A top Al atom (originally bonded to 3 F and 3 O) carrying 1 PMe3 on fluorinated α-Al2O3(0001), θ(F) = 10.2 nm⁻² (in a rebuilt form of the surface, 1.37 nm² cell) was studied in r²SCAN+rVV10 (remark: a state may be metastable; the surface has many rebuilt forms, and lower ones may exist), where its outward displacement Δz of the aluminum atom equals 0.10 Å.